Computed values

Compound & Functional & Interface energy [J/m²] \\
\hline
CaSi2–Ge(110) interface & r²SCAN & 0.09 \\